DFT results

According to HSE06 with independent particles, Tl2Mn3F8 in R-3m (wavelength: 193) has a linear absorption coefficient at a wavelength of 193 nm from HSE06 hybrid-functional bands of 41.40 per μm, an electronic contribution to the relative permittivity from HSE06 bands at the independent-particle level of 2.57 and a constringence from HSE06 hybrid-functional bands of 30.8.